First-principles data

the aqueous reaction SiHF2(GeH3) + H2O2 → SiHF2(OGeH3) + H2O (undissociated molecules at 1 mol/L in pure water, no explicit solvent) was studied in DLPNO-CCSD(T)/CBS//B3LYP-D4 plus ωB97M-V/SMD solvation (remark: checked against only a few measurements), where its G(products) − G(reactants) at 25 °C equals -488.0 kJ/mol.
the aqueous reaction HF + Hf(OH)3(OHf(OH)3) → HfF(OH)3 + Hf(OH)4 (undissociated molecules at 1 mol/L in pure water, no explicit solvent) was studied in LC-ωPBE-D3(BJ)/SMD//B3LYP-D4 (remark: checked against only a few measurements; the continuum hydrates HF too weakly), where its G(products) − G(reactants) at 25 °C equals -52.9 kJ/mol.
Within PBE0-D3(BJ)/SMD//B3LYP-D4, the solution-phase reaction H2O2 + GeH(GeH3)(SiH3)2 → H2O + GeH(GeH3)(SiH3)(OSiH3) (solvent: water) (purely implicit solvation in pure water, undissociated molecules at 1 M) (remark: checked against only a few measurements) is found to have a G(products) − G(reactants) at 25 °C of -391.3 kJ/mol.
the aqueous reaction H2O + Si(OH)3(OSiF(OSi(OH)3)2) → Si(OH)4 + Si(OH)3(OSiF(OH)(OSi(OH)3)) (purely implicit solvation in pure water, undissociated molecules at 1 M) was studied in r2SCAN-D4/SMD//B3LYP-D4 (remark: checked against only a few measurements), where its G(products) − G(reactants) at 25 °C equals 10.0 kJ/mol.
Within r2SCAN-D4/SMD//B3LYP-D4, the aqueous reaction HF + Ge(OH)4 → H2O + GeF(OH)3 (undissociated molecules at 1 mol/L in pure water, no explicit solvent) (remark: checked against only a few measurements; the continuum hydrates HF too weakly) is found to have a G(products) − G(reactants) at 25 °C of -23.5 kJ/mol.
the aqueous reaction CH3C(O)OOH + H14OSi9 (SMILES O[Si]12[SiH2][SiH]3[SiH2][SiH]([SiH2][SiH]1[SiH2]3)[SiH2]2) → CH3COOH + H14O2Si9 (SMILES O[Si]12O[SiH2][SiH]3[SiH2][SiH]([SiH2][SiH]1[SiH2]3)[SiH2]2) (undissociated molecules at 1 mol/L in pure water, no explicit solvent) was studied in PBE0-D3(BJ)/SMD//B3LYP-D4 (remark: checked against only a few measurements), where its G(products) − G(reactants) at 25 °C equals -482.7 kJ/mol.
the aqueous reaction CH3C(O)OOH + GeH(OH)(SiH3)2 → CH3COOH + Ge(OH)2(SiH3)2 (undissociated molecules at 1 mol/L in pure water, no explicit solvent) was studied in r2SCAN-D4/SMD//B3LYP-D4 (remark: checked against only a few measurements), where its G(products) − G(reactants) at 25 °C equals -363.1 kJ/mol.
the solution-phase reaction H2O2 + SiH(OH)2(SiH3) → H2O + SiH(OH)2(OSiH3) (solvent: water) (purely implicit solvation in pure water, undissociated molecules at 1 M) was studied in LC-ωPBE-D3(BJ)/SMD//B3LYP-D4 (remark: checked against only a few measurements), where its G(products) − G(reactants) at 25 °C equals -536.9 kJ/mol.